{"formula": "atomic H adsorbed on Ru(0001), with a quarter layer of O in hcp hollows (2×2)", "case": "coverage of 0.99 nm⁻²", "xc": "rev-vdW-DF2", "closest bonding distance of adsorbate H to surface Ru [Å]": 1.88}
{"formula": "atomic H adsorbed on Al-terminated RuAl(100) precovered with 5.6 CH3 per nm²", "case": "1.07 nm² cell", "xc": "rev-vdW-DF2", "shortest interfacial H–Ru bond, adsorbate H to surface Ru [Å]": 1.66}